Calculated properties

columbite-type NiV2O6 by r2SCAN+U → elastic constant (C11) 267 GPa, elastic constant (C12) 116 GPa, elastic constant (C13) 118 GPa, elastic constant (C22) 247 GPa, elastic constant (C23) 125 GPa, elastic constant (C33) 286 GPa
K2TiSi6O15 (space group P-1) by r2SCAN → elastic constant (C45) 2.5 GPa, elastic constant (C46) -7.7 GPa, elastic constant (C56) -3.0 GPa
Pd2PtCu5 (space group I4/mmm) by r2SCAN → elastic constant (C11) 237 GPa, elastic constant (C12) 135 GPa, elastic constant (C13) 171 GPa, elastic constant (C33) 201 GPa, elastic constant (C44) 98.9 GPa, elastic constant (C66) 65.4 GPa
NiP4O11 (space group P2_1/c) by r2SCAN+U → elastic constant (C44) 30.0 GPa, elastic constant (C55) 40.5 GPa, elastic constant (C66) 30.8 GPa, elastic constant (C15) -12.3 GPa, elastic constant (C25) -4.2 GPa, elastic constant (C35) -29.5 GPa
ZrInSn (space group Cmcm) by r2SCAN → elastic constant (C11) 148 GPa, elastic constant (C12) 59.5 GPa, elastic constant (C13) 88.2 GPa, elastic constant (C22) 125 GPa, elastic constant (C23) 47.2 GPa, elastic constant (C33) 168 GPa
Ag2SiTeS4 (space group P1) by r2SCAN+rVV10 → elastic constant (C11) 87.0 GPa, elastic constant (C12) 48.9 GPa, elastic constant (C13) 42.5 GPa, elastic constant (C22) 65.8 GPa, elastic constant (C23) 34.5 GPa, elastic constant (C33) 44.8 GPa
γ-SeO2 (space group Pmc21) by r2SCAN+rVV10 → elastic constant (C11) 146 GPa, elastic constant (C12) 13.9 GPa, elastic constant (C13) 8.7 GPa, elastic constant (C22) 55.3 GPa, elastic constant (C23) 22.7 GPa, elastic constant (C33) 31.3 GPa
C14H18Cl2N6O6Pd (space group P-1) by r2SCAN+rVV10 → elastic constant (C24) -2.6 GPa, elastic constant (C25) -0.6 GPa, elastic constant (C26) 1.8 GPa, elastic constant (C34) 1.5 GPa, elastic constant (C35) 1.9 GPa, elastic constant (C36) -1.7 GPa